DFT results

formula	symmetry	system	functional	remark	result
α-quartz SiO2	P3221	N on O's site next to interstitial F, charge +1, spin 1/2, about C1 symmetry, nucleus: O with 2 Si at 1.59 to 1.63 Å, 2.64 Å from the atom with the most spin	HSE06	-	principal ¹⁷O hyperfine value (smallest in size) -1.42 MHz; principal ¹⁷O hyperfine value (middle in size) -1.60 MHz; principal ¹⁷O hyperfine value (largest in size) -9.03 MHz; core-polarization part of the isotropic ¹⁷O hyperfine coupling 1.71 MHz
clean (110) facet of Mo	-	reaction Mo(cht)(CO)3 → Mo(cht)(CO)3* (between the inhibitors; Mo(cht)(CO)3 = tricarbonyl(cycloheptatriene)molybdenum) at a full inhibitor layer of trimethoxy(propyl)silane (bound by Si(nPr)(OMe)3 → SiC5H13O2* + CH2O* + ½ H2; 2.0 per nm²), A = 1.54 nm², P = 10 Pa	transition-state theory on r2SCAN+rVV10	not checked against measurements; from a constrained structure, not a true saddle; the inhibitors move aside, over an unknown barrier; the top may be a constrained point on the way into the layer; with estimated vibrations	log10 of the net rate per site in s⁻¹, ignoring competing reactions (150 °C) -4.4; log10 of the net rate per site in s⁻¹, ignoring competing reactions (250 °C) -4.4; log10 of the net rate per site in s⁻¹, ignoring competing reactions (350 °C) -4.4
a-HfO2 surface, OH coverage 6.7 nm⁻²	-	reaction O-H* + AlCl3 → O-AlCl2* + HCl (first ligand exchange), periodic surface cell, 1.19 nm²	r2SCAN+rVV10	one patch of a glass that a learned potential made	zero-point correction to the transition-state energy (relative to the separated reactants) -0.03 eV; zero-point correction to the reaction energy (from the separated reactants to the separated products) -0.11 eV
diamond cubic silicon	-	O_Si, charge 0, atom: Si with 1 O at 1.69 Å and 3 Si at 2.34 to 2.47 Å, 1.7 Å from the defect	r2SCAN ΔSCF	such values missed their lab check; one k-point can split like atoms by about 0.3 eV; the frozen core may make Si's shifts 10 to 20% too large	core-level Si 2p binding-energy shift (relative to the perfect crystal) 1.07 eV; initial-state part of the Si 2p shift (relative to the perfect crystal) 0.88 eV; final-state (screening) part of the Si 2p shift (relative to the perfect crystal) 0.19 eV
wurtzite-type AlN with zinc substituted on 25% and hafnium on 25% of the cation sites	-	relaxed lattice parameters and positions (zero stress), one Al24Zn12Hf12N48 SQS, no configurational averaging	HSE06	the same calculation in r2SCAN+rVV10 missed its lab check	electromechanical coupling kt² 21.6 %
fluorinated TiO2(110) (rutile, rearranged, with terminal F and μ-F) + 5.2 adsorbed HF per nm²	-	1.15 nm^2 surface supercell	r2SCAN+rVV10	a rebuilt layer, which a real surface needn't reach; sensitive to the slab's thickness	mean Bader charge before the modification (lifted surface O bonded to 2 H of the added atoms) -1.16 e; mean Bader charge after the modification (lifted surface O bonded to 2 H of the added atoms) -1.23 e; mean length of the intact back bonds to Ti before the modification (lifted surface O bonded to 2 H of the added atoms) 2.007 Å; mean length of the intact back bonds to Ti after the modification (lifted surface O bonded to 2 H of the added atoms) 2.085 Å
amorphous In-Ga-Zn oxide (In:Ga:Zn = 1:1:2)	-	In atom (neighbours O at 2.05, 2.14, 2.15, 2.16, 2.29 and 2.48 Å; nearest metal Zn at 2.98 Å), defect-free, quenched sample 5	LAK ΔSCF on r2SCAN geometries	not checked against measurements; a learned potential made the glass	core-level In 3d binding-energy shift (relative to its element's mean in the defect-free film) -0.14 eV
isolated N⁰–Ne⁰ atom pair	-	lowest electronic state found, head-on collision, vs. center-of-mass energy	scalar-relativistic ωB97M-V	not checked against measurements	distance of closest approach (at 1000 eV) 0.2641 Å; distance of closest approach (at 3000 eV) 0.1447 Å
V_O centre in the near-interface region of the Al2O3/4H-SiC(0001) system	-	2.9 Å into amorphous Al2O3 from interface 1 (Si face, (0001), of 4H-SiC), site bonded to 3 Al	HSE06	one site in one model; includes a wider rearrangement of the stack; not converged with the cell's size; a lower structure may be missing; this method missed its lab check	transition level above valence band of 4H-SiC (+2/0) 1.79 eV; transition level below conduction band of 4H-SiC (+2/0) 1.35 eV; transition level above valence band of amorphous Al2O3 (+2/0) 3.66 eV; transition level below conduction band of amorphous Al2O3 (+2/0) 1.77 eV
InGaZnO4 (amorphous)	-	O vacancy holding two H (charge +2)	r²SCAN	not checked against measurements; a learned potential made the glass; without the cell's charged background, about 0.2 eV higher per unit of positive charge; with the core hole its sign may differ; some sites aren't minima in HSE06; some sites include a lasting rearrangement of the glass	initial-state O 1s binding-energy shift (averaged over the O other than a hydroxyl's within 4 Å of the defect, relative to the same atoms without it, mean over 15 sites) 0.14 eV; initial-state O 1s binding-energy shift (averaged over the O other than a hydroxyl's within 4 Å of the defect, relative to the same atoms without it, lowest of 15 sites) 0.04 eV; initial-state O 1s binding-energy shift (averaged over the O other than a hydroxyl's within 4 Å of the defect, relative to the same atoms without it, highest of 15 sites) 0.28 eV
amorphous 2:1:1 indium-gallium-zinc oxide	-	O atom (neighbours Ga at 2.00 Å (which has 5 O), In at 2.06 Å (4 O), In at 2.27 Å (5 O), In at 2.31 Å (3 O); 2.82 Å from the defect) at an O vacancy holding one H (charge -1; as H on metal; the missing O was bonded to 4 In; nearest metals In at 1.9 Å, In at 2.4 Å, In at 2.7 Å, In at 2.9 Å and In at 3.5 Å)	r²SCAN	such values missed their lab check; a learned potential made the glass; it may ionize in a larger cell; metals trap two of the electrons, and in HSE06 such forms are almost never as stable as charge +1	quadrupole coupling C_Q of ¹⁷O -3.49 MHz; field-gradient asymmetry η 0.71
P solute at the (10-12)[1-210] symmetrical tilt grain boundary in hcp Ru	-	one impurity atom per 0.69 nm²	r²SCAN	only its sign was checked against measurements	Rice-Wang change in the work of separation per solute atom (negative if embrittling) (solute left where the cleavage finds it) -0.16 eV; change in the work of separation per area (solute left where the cleavage finds it) -0.04 J/m²